At the r²SCAN+rVV10 level, one Ne atom in LaAlO3 in the amorphous state (at one cell's bottleneck, in a ring of 2 Al, 2 La and 4 O atoms, centred 1.82 Å from the nearest atom of the undisturbed glass, closest contact Ne to O 2.22 Å, at the transition state) (remark: a learned potential made the glass) shows a largest harmonic wavenumber of the guest species with the host immobilized of 410 cm^-1 and a harmonic vibrational frequency of the guest's 2nd highest mode with the glass atoms frozen of 230 cm^-1.
According to r²SCAN+rVV10//rev-vdW-DF2, Al(CH3)2Cl* + NiCl2* → Al(CH3)2Cl2* + NiCl* on NiAl(100) (Al termination) (remark: this method puts whole depositions too far uphill) has a reaction energy E_rxn, non-interacting separate adsorbates of 0.48 eV.
According to r²SCAN ΔSCF on r²SCAN+rVV10 geometries, an O atom (in C5H7O2, which has no bond to the surface; bonded to C; accepting 3 H bonds from N; one of 2 alike) of reacted acetylacetone (enol) (split into C5H7O2 (with no bond to the surface) and H (on N)) on β-Si3N4 (10-10) facet functionalized with NH2 at 4.5/nm² and NH at 4.5/nm² (0.76 nm⁻² coverage) (remark: not checked against measurements; other products may be lower) has an O 1s core-electron binding energy (CEBE) shift referenced to O attached to C in an isolated Hacac molecule of -2.33 eV, an initial-state part of the O 1s shift (relative to O bonded to C in gaseous Hacac) of -1.08 eV and a final-state relaxation contribution to the O 1s core-level shift, referenced to O bonded to C in the free Hacac molecule of -1.25 eV.
At the r2SCAN meta-GGA level, an O atom (bonded to 2 In and 1 Ga; 3.47 Å from the defect) at interstitial H (charge +1; as a hydroxyl; nearest metals Ga at 2.5 Å, Ga at 2.5 Å, Zn at 2.9 Å, In at 3.0 Å and In at 3.9 Å) in amorphous In-Ga-Zn oxide (In:Ga:Zn = 1:2:1) (remark: not checked against measurements; a learned potential made the glass; without the cell's charged background, about 0.2 eV higher per unit of positive charge; with the core hole its sign may differ) shows an initial-state O 1s core-level binding energy shift relative to the O average in the defect-free film of -0.05 eV and an initial-state O 1s core-level shift (CLS) from the same atom's binding energy in the pristine structure of -0.03 eV.
At the r2SCAN meta-GGA level, an F-decorated O vacancy near the SiO2/Si(001) interface in model 3 (5.6 Å from interface 1 on the amorphous SiO2 side) (remark: one site in one model; includes a wider rearrangement of the stack; not checked against measurements) shows an energy required to remove the F atom to a free neutral atom at fixed defect charge +1 of 7.25 eV.
At the r²SCAN+rVV10 level, a surface Ga atom (bonded to 3 O, and to N of the adsorbate; 1.6 Å below the adsorbate-free surface's top heavy atom) beside the adsorbed product of the step OH* + N2H4 → NHNH2* + H2O on hydroxylated β-Ga2O3(010), with 5.8 terminal OH and 5.8 bridging OH per nm² (coverage 0.73 per nm²) (remark: the product may have lower forms) shows a smallest bonded Ga–O distance of 1.84 Å, a maximum Ga–O bond length of 1.90 Å and a d(Ga–N_ads) of 1.87 Å.
At the DD-PBE0 on HSE06 geometries level, Hg on Sn's site in rutile SnO2 in P42/mnm (charge -1, spin 1/2, about C2h symmetry, nucleus: O with 2 Sn at 2.03 Å and 1 Hg at 2.18 Å, 2.18 Å from the atom with the most spin, mean of 2 alike) shows an a_iso(¹⁷O) of -54.3 MHz, a ¹⁷O anisotropic HFCC A_aniso (A∥ = A_iso + 2A_aniso) of -28.9 MHz, a quadrupolar coupling constant χ of oxygen-17 of 7.94 MHz and a spin density integrated over the atom's Voronoi cell of 0.173 electrons.
According to PBEsol on rescaled r²SCAN geometries, a free-standing 2.97 nm thick (110) film of AuAl2 in Fm-3m (14 atomic layers, 300 K, current along [001]) (remark: not checked against measurements) has a ballistic conductance normalised to width of 23.7 G₀/nm, a G_ballistic/A of 0.617 ×10¹⁵ S/m², a ballistic G/A as a fraction of the bulk value of 0.831 and a conductivity relative to bulk at the same constant relaxation time of 0.601.
At the RPBE on r²SCAN geometries level, Ta-site B in amorphous Ta40W35Si25 (mean of the per-site values) (remark: not checked against measurements; a learned potential made the glass; only 2 sites gave a value) shows an E_sub with μ_B and μ_Ta set to the bulk elements of 1.74 eV.
According to HSE06-D3(BJ)//r²SCAN+rVV10, the ligand transfer O* + CF4 → O-CF3* + F*, which hands F to a top In atom (originally bonded to 5 O) on pristine bixbyite In2O3(111) surface (cell area 1.78 nm²) (remark: not checked against measurements) has a pre-reaction adsorption energy, negative for a bound state of -0.24 eV.
According to HSE06 hybrid DFT, B_{Ga}-V_{Ga} in zinc blende gallium arsenide (charge -2, spin 1/2, about Cs symmetry, nucleus: As with 3 Ga at 2.42 to 2.45 Å, 3.78 Å from the atom with the most spin, mean of 2 alike) (remark: the isotropic part lacks core polarization; in a test radical the isotropic part was over 25% off the all-electron value) has a ⁷⁵As hyperfine principal component A1 (ordered by increasing magnitude) of 106 MHz, a ⁷⁵As A-tensor principal value (second largest in magnitude) of 108 MHz and a principal HFCC A(⁷⁵As), greatest in magnitude of 142 MHz.
At the r²SCAN+rVV10 level, the etch step (*O)3Si(OH) + HF(g) + NH3(g) → (*O)2SiF(OH) + *OH + NH3(g) (HF breaking the Si-O back bond, with NH3 as the proton's relay) on amorphous SiO2 with an OH coverage of 4.1 nm⁻² (1.45 nm² cell, Si site starting with 1.60, 1.63, 1.64 and 1.64 Å bonds to O) (remark: a proton is already shared or passed in the adsorbed state; one patch of a glass that a learned potential made; one site of one small amorphous model; the surface is metastable, as it has a lower form) shows a zero-point correction to the joint adsorption energy of both molecules before they react of 0.17 eV.